Calculated properties

tetragonal intermetallic YMg2Al (P4/mmm) by r2SCAN → unscreened plasma energy of free electrons 4.84 eV, least unscreened plasma energy over polarisations 4.20 eV, lowest plasmon 12.61 eV, sunlight absorbed by an opaque piece 39 %, daylight through a 10 nm film 26 %, width of hyperbolic range 0.00 eV
monoclinic yttrium iridium indium germanide Y4Ir2InGe4 (C2/m) by r2SCAN → unscreened plasma energy of free electrons 2.40 eV, least unscreened plasma energy over polarisations 2.10 eV, lowest plasmon 15.42 eV, sunlight absorbed by an opaque piece 49 %, daylight through a 10 nm film 24 %, width of hyperbolic range 0.00 eV
orthorhombic yttrium indium selenide Y4InSe3 (Cmmm) by r²SCAN+rVV10 → unscreened plasma energy of free electrons 3.38 eV, least unscreened plasma energy over polarisations 3.07 eV, lowest plasmon 12.05 eV, sunlight absorbed by an opaque piece 54 %, daylight through a 10 nm film 43 %, width of hyperbolic range 0.00 eV
monoclinic intermetallic Ba3Pd4Bi2 (C2/m) by r²SCAN+rVV10 → unscreened plasma energy of free electrons 2.79 eV, least unscreened plasma energy over polarisations 0.47 eV, lowest plasmon 9.86 eV, sunlight absorbed by an opaque piece 53 %, daylight through a 10 nm film 36 %, width of hyperbolic range 0.26 eV
tetragonal Cu2TeS (P-4m2) by r2SCAN → unscreened plasma energy of free electrons 4.75 eV, least unscreened plasma energy over polarisations 3.51 eV, lowest plasmon 2.57 eV, width of clear window above plasmon 0.00 eV, plasmonic quality −ε1/ε2 at 633 nm 3.3, sunlight absorbed by an opaque piece 31 %
orthorhombic intermetallic Zr3Ni5 (Cmcm) by r2SCAN → unscreened plasma energy of free electrons 2.41 eV, least unscreened plasma energy over polarisations 2.21 eV, lowest plasmon 15.29 eV, plasmonic quality −ε1/ε2 at 633 nm 0.10, sunlight absorbed by an opaque piece 37 %, daylight through a 10 nm film 18 %
orthorhombic intermetallic ZrZn3 (Pmmn) by r2SCAN → unscreened plasma energy of free electrons 4.70 eV, least unscreened plasma energy over polarisations 3.72 eV, lowest plasmon 14.37 eV, plasmonic quality −ε1/ε2 at 633 nm 0.09, sunlight absorbed by an opaque piece 45 %, daylight through a 10 nm film 35 %
hexagonal strontium nickel copper antimonide Sr2NiCuSb2 (P-6m2) by r²SCAN+rVV10 → unscreened plasma energy of free electrons 3.12 eV, least unscreened plasma energy over polarisations 0.53 eV, lowest plasmon 12.36 eV, sunlight absorbed by an opaque piece 60 %, daylight through a 10 nm film 44 %, width of hyperbolic range 0.18 eV
orthorhombic intermetallic TiCoCu (Cmcm) by r2SCAN → unscreened plasma energy of free electrons 3.72 eV, least unscreened plasma energy over polarisations 3.16 eV, lowest plasmon 15.10 eV, plasmonic quality −ε1/ε2 at 633 nm 0.01, sunlight absorbed by an opaque piece 37 %, daylight through a 10 nm film 16 %
TaPd3Zn2 (P4/mmm) by r2SCAN → unscreened plasma energy of free electrons 5.51 eV, least unscreened plasma energy over polarisations 5.45 eV, lowest plasmon 12.26 eV, plasmonic quality −ε1/ε2 at 633 nm 0.41, sunlight absorbed by an opaque piece 36 %, daylight through a 10 nm film 29 %
monoclinic intermetallic Ni4Cu3Zn2 (C2/m) by r2SCAN → unscreened plasma energy of free electrons 5.26 eV, least unscreened plasma energy over polarisations 4.76 eV, lowest plasmon 10.78 eV, plasmonic quality −ε1/ε2 at 633 nm 0.37, sunlight absorbed by an opaque piece 35 %, daylight through a 10 nm film 27 %
tetragonal intermetallic Zr2CuAl (P4/mmm) by r2SCAN → unscreened plasma energy of free electrons 4.03 eV, least unscreened plasma energy over polarisations 3.19 eV, lowest plasmon 15.49 eV, plasmonic quality −ε1/ε2 at 633 nm 0.30, sunlight absorbed by an opaque piece 40 %, daylight through a 10 nm film 26 %
MgNiRh (Imma) by r2SCAN → unscreened plasma energy of free electrons 4.63 eV, least unscreened plasma energy over polarisations 4.08 eV, lowest plasmon 10.20 eV, plasmonic quality −ε1/ε2 at 633 nm 0.71, sunlight absorbed by an opaque piece 30 %, daylight through a 10 nm film 25 %
tetragonal intermetallic Sc2MnNi9 (P4/mmm) by r2SCAN → unscreened plasma energy of free electrons 3.94 eV, least unscreened plasma energy over polarisations 3.15 eV, lowest plasmon 12.68 eV, sunlight absorbed by an opaque piece 40 %, daylight through a 10 nm film 15 %, width of hyperbolic range 0.00 eV
SrAuIn (P-62m) by r2SCAN → unscreened plasma energy of free electrons 4.24 eV, least unscreened plasma energy over polarisations 3.93 eV, lowest plasmon 11.13 eV, plasmonic quality −ε1/ε2 at 633 nm 0.67, sunlight absorbed by an opaque piece 36 %, daylight through a 10 nm film 34 %
tetragonal intermetallic HfPdAu (I4mm) by r2SCAN → unscreened plasma energy of free electrons 4.58 eV, least unscreened plasma energy over polarisations 4.02 eV, lowest plasmon 11.78 eV, interband onset 0.58 eV, sunlight absorbed by an opaque piece 56 %, daylight through a 10 nm film 33 %